Simulation summary

- hydroxylated monoclinic HfO2(-111), with 2.3 terminal OH and 2.3 bridging OH per nm², O atom (in C9H21HfO3; bonded to C and Hf) of the adsorbed product of the step O-H* + Hf(OiPr)4 → O-Hf(OiPr)3* + iPrOH, coverage 0.76 per nm²: r2SCAN on r2SCAN+rVV10 geometries (remark: the product may have lower forms) Bader charge on O in the ground state -1.24 e, QTAIM charge of O in the presence of the core hole, including the hole's charge -0.72 e, Bader electrons gained by the adsorbate upon core-hole creation (overestimates the charge transfer) 0.21
- GaN (wurtzite), Sc content 25% of all cation sites, Sc in alternate (0001) layers only, unstrained Ga36Sc12N48 supercell: LDA (remark: not checked against measurements) k_t² 4.5 %
- surface reaction CH3C(CH3)O_ads → CH3C(CH2)O_ads + H_ads on single-crystal Cu(111): optB88-vdW//rev-vdW-DF2 (remark: not checked against measurements) ΔE_rxn (species adsorbed separately) 0.36 eV
- W in place of one Si atom 5.1 Å below the Si-terminated C49-TiSi2(021) surface, axes a < c < b: BEEF-vdW on rescaled rev-vdW-DF2 geometries (remark: the same calculation in rev-vdW-DF2 missed its lab check on pure metals; the real surface would probably be partly covered by its own adatoms) substitution energy E_sub (W on the Si site, elemental solid reference states) 2.56 eV
- the reaction cyclo[CCHCHCHCHCH]* → cyclo[CCCHCHCHCH]* + H* on Mo(321): rev-vdW-DF2 (remark: not checked against measurements) ΔE_rxn (species adsorbed separately) -0.59 eV
- short-circuited Pt(001)/PbTiO3(001)/Pt(001) capacitor with a tetragonal P4mm film, 21 cation planes thick, ending in TiO2, fcc Pt strained to fit the film, abrupt single-domain model, planes counted from the interface that the polarization points away from: r2SCAN+rVV10 (remark: not checked against measurements) mean QTAIM charge of the cations in cation plane 7 2.29 e, mean QTAIM charge of the cations in cation plane 8 1.43 e, mean QTAIM charge of the cations in cation plane 9 2.29 e, mean QTAIM charge of the cations in cation plane 10 1.43 e, mean QTAIM charge of the cations in cation plane 11 2.29 e, mean QTAIM charge of the cations in cation plane 12 1.43 e
- surface reaction WCl3_ads → WCl2_ads + Cl_ads on single-crystal W(110): optB88-vdW//rev-vdW-DF2 (remark: this method puts whole depositions too far uphill) ΔE_rxn (species adsorbed separately) -0.84 eV
- wz-Zn0.67Mg0.33O with 2.08% of the O sites vacant and no compensating defects, fully relaxed Zn32Mg16O47 supercell, one special quasi-random structure: r2SCAN+rVV10 (remark: the same calculation in HSE06 missed its lab check) calculated band gap Eg (counting any defect levels) 2.10 eV
- dissociative electron capture by gaseous HfHF3 to give HfHF2 + F⁻: B2GP-PLYP-D3(BJ)//ωB97X-D3(BJ) (remark: not checked against measurements) 0 K thermochemical threshold energy 3.77 eV
- gaseous PtO3, name: platinum trioxide: ωB97M-V//ωB97X-D3(BJ) (remark: not checked against measurements; the double hybrid and the other functionals disagree; spin-contaminated) first vertical ionization energy 11.01 eV
- restructured a-Al2O3 with OH groups after adsorption of 1.8 HF molecules per nm², surface unit cell of 1.11 nm²: r2SCAN+rVV10 (remark: a rebuilt layer, which a real surface needn't reach; from a provisional projection; one patch of a glass that a learned potential made) baseline mean ICOHP per surviving O–Al back bond, prior to modification, surface O that goes on to bond 1 added H -4.74 eV, mean ICOHP of the intact O–Al back bonds after modification, for surface O bonded to 1 added H -5.31 eV
- α-quartz silica, substitutional C on the Si site paired with an O interstitial, charge +1, spin 1/2, about C1 symmetry, nucleus: Si with 4 O at 1.61 to 1.62 Å, 2.97 Å from the atom with the most spin: HSE06 Voronoi atomic spin population ρ 0.000 electrons
- pristine RuAl (110) facet, surface Ru atom (bonded to H, 6 Al and 4 Ru; 0.1 Å above the adsorbate-free surface's top heavy atom) beside reacted AlHMe2 (split into C2H6Al (on Ru) and H (on Ru)), coverage 1.00 × 10¹⁴ cm⁻²: PBEsol ΔSCF on r2SCAN+rVV10 geometries (remark: its lab check passed, but had no case like this; other products may be lower) Ru 3d5/2 core-level shift with respect to the substrate line -0.06 eV
- chlorine–tantalum neutral-atom pair in isolation, lowest-energy state found, classical scattering from the repulsive branch, Ta incident on Cl at rest, as a function of laboratory energy: scalar-relativistic r2SCAN (remark: not checked against measurements) nuclear stopping cross section at 610 eV 690 eV Å², nuclear stopping cross section at 1831 eV 1280 eV Å², nuclear stopping cross section at 6104 eV 2260 eV Å², nuclear stopping cross section at 18313 eV 3500 eV Å²
- In-Ga-Zn oxide (amorphous, 10:1:1 metal atomic ratio), O atom (neighbours Ga at 1.85 Å (which has 5 O), In at 2.13 Å (5 O), In at 2.20 Å (5 O), In at 2.21 Å (6 O); 2.43 Å from the defect) at interstitial H (charge -1; as H on metal; nearest metals In at 2.0 Å, In at 2.0 Å, In at 2.5 Å, In at 3.0 Å and Zn at 3.1 Å): LAK on r2SCAN geometries (remark: such values missed their lab check; a learned potential made the glass; usually not the lowest form at this charge) ¹⁷O quadrupole coupling C_Q (eQV_zz/h) -2.12 MHz, η (EFG) 0.54
- H-MoSTe/WSe2 van der Waals bilayer (AbA BaB, upper layer ordered Te-Mo-S from the interface), stacking sequence read from the bottom up, capital letters denote anions, lattice-matched by strain: optB86b-vdW (remark: not checked against measurements) valence band edge referenced to the upper vacuum level -6.118 eV, CBM energy referenced to the top-surface vacuum level -5.194 eV
- the gas-phase reaction AlBr2I → AlBr2 + I: ωB97M(2)//PBE0-D3(BJ) (remark: not checked against measurements) molar enthalpy of reaction at 298 K 329.2 kJ/mol
- wurtzite ZnO alloyed with Mg at 33.3% of the cation sites, zero stress, one Zn32Mg16O48 special quasirandom structure (SQS), single-domain: r2SCAN+rVV10 (remark: this method missed its lab check) piezoelectric strain coefficient d33 15.2 pm/V, piezoelectric strain coefficient d31 -7.0 pm/V, piezoelectric strain coefficient d15 -11.4 pm/V, d33,f (clamped film, along c) 7.35 pm/V
- interstitial H near the interface of HfO2 on In-terminated InP(001), 0.1 Å into the amorphous HfO2 from interface 2, the lower cation-terminated (001) face of InP against HfO2, bonded to 1 O at charge +1, bonded to 1 O at charge -1, Fermi level at the VBM of InP, against H2 molecules: HSE06 (remark: one site in one model; includes a wider rearrangement of the stack; the H stays a proton, with its electrons on the stack's own atoms; not checked against measurements) defect formation energy E_f for q = -1 1.37 eV
- interstitial B at the Σ3 (112)[1-10] symmetric tilt grain boundary in L12 Al3Sc, A = 1.64 nm² per solute: RPBE (remark: not checked against measurements) segregation energy for the energetically preferred site, interstitial solute in bulk Al3Sc as reference (negative = stable segregation) -1.00 eV
- the aqueous cleavage of the Si-Sn bond of SiH2(OH)-SnH3 (a cluster model of SiGeSn) by HF, 3 further explicit waters, etchant at 1 mol/L, associative path: ωB97M-V/C-PCM//B3LYP-D4 (remark: this method missed its lab check; in ωB97M-V/SMD it lies below a neighboring minimum, so is no barrier from that side) free energy of activation from the separated reactants to the first transition state at 25 °C (Si–F bond formation with 2 hydrogen transfers) 62.2 kJ/mol, ΔG‡ of TS2 (2 H transfers) measured from the separated reactants at 25 °C 60.6 kJ/mol
- 4H-silicon carbide, substitutional Au on the C site, 4H polytype, C(h) site, q = +1, no phonon-carrier scattering, defect concentration 1×10²⁰ cm⁻³: HSE06 (partly with r2SCAN force constants) + T-matrix and Boltzmann transport (remark: the same calculation in r2SCAN missed its lab check on dopants that give free carriers; the defect's scattering is probably a little low; from a small supercell, whose images affect the defect strongly) mean phonon relaxation rate due to defect scattering at 2 THz 20 ns⁻¹, mean phonon relaxation rate due to defect scattering at 3 THz 240 ns⁻¹, mean phonon relaxation rate due to defect scattering at 4 THz 100 ns⁻¹, mean phonon relaxation rate due to defect scattering at 6 THz 250 ns⁻¹, mean phonon relaxation rate due to defect scattering at 8 THz 180 ns⁻¹, mean phonon relaxation rate due to defect scattering at 12 THz 160 ns⁻¹
- wurtzite Al0.67Sc0.33N with Gd on 8.33% of the cation sites, stress-free, one quasi-random Al28Sc16Gd4N48 cell, uniform polarization reversal through the layered hexagonal structure: LDA ferroelectric polarization Ps along c, half of the total reversal 2P_s 100.4 μC cm⁻²
- In-Ga-Zn oxide (amorphous, 2:1:1 metal atomic ratio), O atom (bonded to 3 In and 1 Ga; 3.92 Å from the defect) at interstitial H (charge +1; as a hydroxyl; nearest metals In at 2.6 Å, Ga at 2.6 Å, In at 2.6 Å, Ga at 2.6 Å and In at 2.9 Å): r2SCAN (remark: not checked against measurements; a learned potential made the glass; includes a lasting rearrangement of the glass; without the cell's charged background, about 0.2 eV higher per unit of positive charge; with the core hole its sign may differ) O 1s binding energy shift in the initial-state approximation, relative to the O mean in the pristine film 0.40 eV, ΔEB(O 1s, initial state) with respect to the same site in the defect-free cell 0.18 eV
- TiF4 on Ru(0001) bearing a (2×2) quarter layer of O at hcp sites, molecular adsorption, coverage 0.99 nm⁻²: rev-vdW-DF2 (remark: a bond of the surface opens) length of the shortest adsorbate-to-surface Ti-O bond 1.89 angstrom
- charge-compensated Sr-doped tetragonal Hf0.5Zr0.5O2 (P42/nmc) with Sr on 3.12% of cation sites and vacancies on 1.56% of O sites, epitaxial constraint: polar phase (001), biaxial strain -2%, orientation of lowest energy for this phase, 1 SQS, Zr16Hf15SrO63: LDA (remark: not checked against measurements) pseudocubic lattice parameter, shortest axis 4.903 angstrom, pseudocubic lattice parameter bpc, with apc ≤ bpc ≤ cpc 5.103 angstrom, length of the longest pseudocubic cell edge 5.135 angstrom
- clean (010)-oriented NiSi surface (Pnma convention, b shorter than a and c), N atom (bonded to 2 Si and 2 Ni of the surface) of reacted NF3 (split into N (on Ni and Si) and 3 × F (on Si)), coverage 0.89 × 10¹⁴ cm⁻²: PBEsol ΔSCF on r2SCAN+rVV10 geometries (remark: its lab check passed, but had no case like this; the thin slab distorts; the surface is metastable, as it has a lower form; other products may be lower) Fermi-referenced N 1s XPS binding energy calibrated to a single measured peak 397.08 eV
- t-phase (P42/nmc) HfO2 with La and Al dopants on 6.25% and 6.25% of the cation sites and compensating vacancies on 3.12% of the O sublattice, fully relaxed Hf28La2Al2O62 supercell, one special quasi-random structure: LDA (remark: the same calculation in r2SCAN+rVV10 missed its lab check; the polar phase is strongly distorted; the tetragonal cell is distorted, and is tetragonal only on average) ΔE vs. Pca2_1 -45.5 meV per formula unit
- Au_Pd in free-standing monolayer penta-PdS2: dielectric-dependent range-separated hybrid r2SCAN preferred charge state when the Fermi level lies at the middle of the band gap 0.00 e, upper end of the range of stable charges 1 e, most negative stable charge state -1 e
- short-circuited Pt(001)/BaTiO3(001)/Pt(001) capacitor with a tetragonal P4mm film, 17 cation planes thick, ending in BaO, fcc Pt strained to fit the film, abrupt single-domain model: PBEsol on r2SCAN+rVV10 geometries (remark: not checked against measurements) through-thickness electric field in the film (positive along P, negative against it) 1.2 MV/cm
- gas-phase ion-pair dissociation e⁻ + BF2(NH3) → BF(NH3)⁺ + F⁻ + e⁻: ωB97M-V//ωB97X-D3(BJ) (remark: not checked against measurements) 0 K thermochemical threshold energy 9.31 eV
- gallium nitride (GaN), substitutional As on the N site, ground-state structure at each charge state q: DD-r2SCAN (remark: not checked against measurements) lowest principal value of the defect elastic dipole, q = +1, Fermi energy at the valence-band maximum (expansion positive) 17.6 eV, middle principal elastic dipole moment at charge +1, Fermi level at VBM (sign convention: positive expands the crystal) 23.5 eV, elastic dipole tensor, max. principal value (q = +1, EF at VBM, > 0 for expansion) 25.0 eV